Compound & Symmetry & Functional & Electronic DOS in a window of about ±0.2 eV centered on the Fermi energy [states/eV per atom] & Average electron speed at the Fermi level [10⁵ m/s] & Relative energy vs. the I4/mmm polymorph [meV per atom] \\
\hline
WZnAl2 & Pmm2 & r2SCAN & 0.405 & 5.012 & 128.8 \\